Calculated properties

DFT-r2SCAN predicts that Al4Cu9 in P-43m has a states at the Fermi level per eV per atom of its element (Cu 3d) of 0.076 and a states at the Fermi level per eV per atom of its element (Al 3p) of 0.30.
DFT-r2SCAN gives N6Sc5Zr in C2/m a states at the Fermi level per eV per atom of its element (Sc 3d) of 0.20, a states at the Fermi level per eV per atom of its element (Zr 4d) of 0.26 and a states at the Fermi level per eV per atom of its element (N 2p) of 0.041.
DFT-r2SCAN predicts that Ag2Al7Mg3 in R-3m has a states at the Fermi level per eV per atom of its element (Ag 4d) of 0.051 and a states at the Fermi level per eV per atom of its element (Al 3p) of 0.28.
DFT-r2SCAN predicts that La2V2N3 in C2/m has a states at the Fermi level per eV per atom of its element (La 5d) of 0.38, a states at the Fermi level per eV per atom of its element (La 4f) of 0.099, a states at the Fermi level per eV per atom of its element (V 3d) of 0.95 and a states at the Fermi level per eV per atom of its element (N 2p) of 0.088.
DFT-r2SCAN predicts that CuGa4PdSc2 in Amm2 has a states at the Fermi level per eV per atom of its element (Sc 3d) of 0.62, a states at the Fermi level per eV per atom of its element (Pd 4d) of 0.10, a states at the Fermi level per eV per atom of its element (Cu 3d) of 0.079, a states at the Fermi level per eV per atom of its element (Ga 4s) of 0.018 and a states at the Fermi level per eV per atom of its element (Ga 4p) of 0.17.
DFT-r2SCAN predicts that AlY2 in Cmcm has a states at the Fermi level per eV per atom of its element (Y 4d) of 0.85 and a states at the Fermi level per eV per atom of its element (Al 3p) of 0.42.
r²SCAN+rVV10 predicts that Ni2Se6Ta in C2/m has a states at the Fermi level per eV per atom of its element (Ni 3d) of 0.36, a states at the Fermi level per eV per atom of its element (Ta 5d) of 0.47 and a states at the Fermi level per eV per atom of its element (Se 4p) of 0.30.
DFT-r2SCAN gives Y3RhPt2Zn2Sn in Amm2 a states at the Fermi level per eV per atom of its element (Y 4d) of 0.90, a states at the Fermi level per eV per atom of its element (Rh 4d) of 0.50, a states at the Fermi level per eV per atom of its element (Pt 5d) of 0.16, a states at the Fermi level per eV per atom of its element (Zn 3d) of 0.009, a states at the Fermi level per eV per atom of its element (Sn 5s) of 0.033 and a states at the Fermi level per eV per atom of its element (Sn 5p) of 0.60.
DFT-r2SCAN gives Au3Mn2Pd4 in C2/m a states at the Fermi level per eV per atom of its element (Mn 3d) of 0.14, a states at the Fermi level per eV per atom of its element (Pd 4d) of 0.18 and a states at the Fermi level per eV per atom of its element (Au 5d) of 0.063.
DFT-r2SCAN predicts that Al2Pd8Zn in C2/m has a states at the Fermi level per eV per atom of its element (Pd 4d) of 0.27, a states at the Fermi level per eV per atom of its element (Zn 3d) of 0.007 and a states at the Fermi level per eV per atom of its element (Al 3p) of 0.29.
DFT-r2SCAN gives B4IrRh5 in C2/m a states at the Fermi level per eV per atom of its element (Rh 4d) of 0.72, a states at the Fermi level per eV per atom of its element (Ir 5d) of 0.50 and a states at the Fermi level per eV per atom of its element (B 2p) of 0.082.
DFT-r2SCAN predicts that CoNi2Zn in Pmmm has a states at the Fermi level per eV per atom of its element (Co 3d) of 1.00, a states at the Fermi level per eV per atom of its element (Ni 3d) of 0.71 and a states at the Fermi level per eV per atom of its element (Zn 3d) of 0.016.